DFT results

| formula | symmetry | system | functional | remark | result |
|---|---|---|---|---|---|
| Ge2Bi3SbTe8 | P1 | neutral antisite Ge on the Te sublattice (site 8 of 8), simulation box of 28 atoms | DFT-LDA | - | computed width of the largest electronic gap close to EF 0.303 eV; computed HOMO-LUMO gap 0.000 eV |
| TaVW4 intermetallic | P4/mmm | neutral W-site vacancy (next to 4 Ta, 1 V and 9 W), 24-atom cell, chemical potentials of the pure elements | r2SCAN meta-GGA | - | defect formation enthalpy ΔHf 3.94 eV |
| Ag3Ga2AlSeS5 | P1 | - | PET-OMat-S+D3(BJ) (machine-learned potential) | - | average volume per atom 21.6 Å³ per atom |
| TiVAl2 intermetallic | P4/mmm | (110) surface, d_slab = 3.8 Å | r2SCAN+rVV10 | - | magnetic moment per atom 0.18 μB/atom |
| K2NiO2 | I4/mmm | (110) surface, 8.3 Å film | r2SCAN meta-GGA | - | CBM depth below vacuum 2.53 eV |
| Ag8In3 | C2/m | (100) surface, 4.5 Å film | HSE06 hybrid DFT | doubtful: it includes the strain energy of another functional's geometry | surface formation energy 0.86 J/m^2 |
| niobium selenide (Nb2Se) | - | (100) slab, ca. 14 Å thick, outermost niobium exchanged for vanadium | r2SCAN meta-GGA | - | vacuum work function 3.98 eV |
| yttrium cobalt germanide (YCoGe2) | Cmcm | (100) surface, d_slab = 6.1 Å | GGA-PBEsol | - | vacuum work function 4.10 eV |
| Ni2CuAl4 intermetallic | R-3m | (11-20) surface, d_slab = 8.1 Å | GGA-PBEsol | - | vacuum work function 4.64 eV |
| Sc4IrCuAuIn | P2/m | - | SevenNet-l3i5 (machine-learned potential) | - | Hill shear modulus 19.68 GPa; E_VRH 54.57 GPa; maximum zone-centre phonon frequency ω_max of the modelled cell 233.9 cm-1; ΔE_mix vs. R-3m Sc4IrCu2In and R-3m Sc4IrAu2In -0.732 meV/atom; Hill-averaged Poisson ratio 0.386; longitudinal wave velocity of the polycrystalline aggregate 3.643 km s⁻¹ |
| ordered In0.2Al0.8As0.2Sb0.2P0.6 | Cm | - | GGA-PBEsol | - | formation energy from the elements -0.36 eV/atom |
| Rh4PdAl5 | P4/mmm | - | r2SCAN meta-GGA | - | average volume per atom 13.4 Å³ per atom |
| Zr3Mn2Au intermetallic | P4/mmm | (110) surface, d_slab = 8.9 Å | HSE06 hybrid DFT | doubtful: it includes the strain energy of another functional's geometry | surface formation energy 0.82 J/m^2 |
| Sc6RuCo intermetallic | I4/mmm | neutral Co-site vacancy, 32-atom cell, chemical potentials of the pure elements | vdW-DF2 | doubtful: it includes the strain energy of another functional's geometry | defect formation enthalpy ΔHf 0.98 eV |
| RuIn2BiO8 | Cmmm | neutral Ru-on-In antisite, 24-atom cell | HSE06 hybrid DFT | - | density of states within about 0.4 eV of the Fermi energy 0.025 states/eV per atom; spin polarisation in the vicinity of the Fermi level -77.20 % |
| Mg2BiN | R-3m | - | GGA-PBEsol | - | average volume per atom 17.4 Å³ per atom |